DFT results

V4Ni5 (I4/mmm, tetragonal), NM calculation by r²SCAN -> formation enthalpy -0.12 eV atom⁻¹
KLaSiO4 (P2_1/c, monoclinic), NM calculation by r²SCAN -> formation enthalpy -3.19 eV atom⁻¹
In3GaTe4 (I-42m, tetragonal) by r²SCAN+rVV10 -> formation enthalpy -0.36 eV atom⁻¹
AuSi15B8P8 (C2) by r²SCAN -> formation enthalpy -0.13 eV atom⁻¹
TiNiSi-type LaPtSn by GGA-PBEsol -> formation enthalpy -1.06 eV atom⁻¹
SrPrEuNbO6 (P-1, triclinic) by r²SCAN+rVV10 -> formation enthalpy -3.32 eV atom⁻¹
HfSn2F8 (C2/m, monoclinic) by r²SCAN+rVV10 -> formation enthalpy -3.16 eV atom⁻¹
Nd2Cd7 (P-3m1) by r²SCAN -> formation enthalpy -0.28 eV atom⁻¹
ScGeTe3 (P21/m) by r²SCANh -> formation enthalpy -0.69 eV atom⁻¹
Mn3Ga2O8 (C2/m, monoclinic) by r²SCAN+U -> formation enthalpy -1.97 eV atom⁻¹
Ra5Si2N6 (P2_12_12_1, orthorhombic) by r²SCAN -> formation enthalpy -0.90 eV atom⁻¹
FeTi2O5 (iron dititanate) (C2/c, monoclinic) by r²SCAN+U -> formation enthalpy -2.84 eV atom⁻¹
HfSe2S (P2_1/m, monoclinic) by r²SCAN -> formation enthalpy -1.26 eV atom⁻¹
SmSb3Se6 (P2_1/m, monoclinic) by r²SCAN+rVV10 -> formation enthalpy -0.73 eV atom⁻¹
CaFe4O6 (Cmcm) by r²SCAN -> formation enthalpy -1.87 eV atom⁻¹
BeHgSi2P4 (I-4, tetragonal) by HSE -> formation enthalpy -0.26 eV atom⁻¹
LaSc3Te6 (P2_1/m, monoclinic) by HSE -> formation enthalpy -1.52 eV atom⁻¹
Gd7BiNi8O16 (C2/m) by HSE -> formation enthalpy -2.27 eV atom⁻¹
Ca4MnF10 (R-3m, rhombohedral) by r²SCAN+U -> formation enthalpy -3.99 eV atom⁻¹
rutile (titanium dioxide) by HSE -> formation enthalpy -3.18 eV atom⁻¹; vs experimental value: formation enthalpy -944 kJ/mol (rutile, 298 K)
Cu3Au-type TiZn3, NM calculation by r²SCAN -> formation enthalpy -0.22 eV atom⁻¹
BaCu2Se2 (Pnma) by r²SCAN -> formation enthalpy -1.05 eV atom⁻¹
MgCN2 (magnesium cyanamide) (I-42d, tetragonal) by r²SCAN+rVV10 -> formation enthalpy -0.68 eV atom⁻¹; vs experimental value: MgCN2 (R-3m): formation enthalpy -61 kcal/mol, or -0.661 eV/atom (298 K)
CoSnF6 (R-3) by r²SCAN+rVV10 -> formation enthalpy -2.58 eV atom⁻¹